Calculated properties

Task: estimate the LDA result for Sc2AuAg [P4/mmm] (remark: doubtful: it includes the strain energy of another functional's geometry).
Answer: E_f -0.6 eV/atom

Task: estimate the HSE06 result for Sr2SnSiGe [Pm].
Answer: mean atomic volume 28 A^3/atom

Q: What does PBEsol give for Ag2CuSn [Pmmm]?
A: The wavenumber of the lowest-lying optical phonon at the Brillouin zone centre (negative if imaginary) is 74.04 cm⁻¹.

Q: What does LC-ωPBE give for chalcopyrite copper aluminum diselenide (+2.25% uniaxial strain along [110])?
A: The calculated energy gap is 7.1 eV.
Measurements on unstrained CuAlSe2 (I-42d) find a band gap of 2.7 eV.

Task: estimate the r2SCAN result for HfV2Si6 [C222].
Answer: crystallographic density Dx 6.046 g cm⁻³, mean nearest-neighbour distance 2.508 angstrom, unit cell dimension a 4.724 angstrom, length of lattice vector b 8.075 angstrom, cell length c 6.465 angstrom and mean bond length between the Hf site and its 10 nearest neighbours 2.679 angstrom

Task: estimate the PBE0 result for sodium aluminate [P63/mmc] (on the lattice of AgAlO2).
Answer: calculated energy gap 4.0 eV

Task: estimate the PBEsol result for NiAl4Ga [P4/mmm].
Answer: E_f -0.3 eV/atom

Q: What does PBEsol give for Mg3Rh3In [R-3m]?
A: The E_f is -0.4 eV/atom.

Q: What does r2SCAN give for CaHfSb2 [Cm]?
A: The density of states within about 0.4 eV of the Fermi energy is 0.243 states/eV per atom and the highest zone-center phonon frequency of the computed cell is 190.5 cm⁻¹.

Task: estimate the LDA result for arsenic pentasulfide [Fdd2].
Answer: mean atomic volume 24 A^3/atom

Q: What does HSE06 give for Sc2SnSe [R-3m] (on the lattice of Sc2GeSe)?
A: The density of states within about 0.2 eV of the Fermi energy is 0.273 states/eV per atom and the mean Fermi speed is 5.710 10⁵ m/s.

Task: estimate the r2SCAN result for TaPt5 [Cmmm].
Answer: unit cell dimension a 3.932 angstrom, length of lattice vector b 11.83 angstrom, cell length c 4.009 angstrom, crystallographic density Dx 20.59 g cm⁻³, mean nearest-neighbour distance 2.738 angstrom and d_min(Ta–first shell) 2.717 angstrom

Task: estimate the r2SCAN result for Rb2LaBiTe3S [Pm].
Answer: direction-averaged hole mass mh (harmonic mean) 0.923 mₑ, highest zone-center phonon frequency of the computed cell 211.8 cm⁻¹ and Rb2LaBiTe4–Rb2LaBiS4 mixing energy (P2/m endmembers as reference) 7.154 meV/atom

Q: What does HSE06 give for FeCo2Ni5 [P2/m]?
A: The magnetic moment per atom is 1.4 μB/atom.

Q: What does r2SCAN give for CsTaO3 [Pm-3m]?
A: The mean atomic volume is 14 A^3/atom.

Task: estimate the PBEsol result for Au2AgAl [P4/mmm] (on the lattice of Au2AgZn).
Answer: basal-plane ρe-ph at 300 K 5.553 μΩ-cm, e-ph resistivity at 300 K (I ∥ c) 6.215 μΩ-cm, λe-ph 0.299 and electron mean free path at 300 K 18.09 nm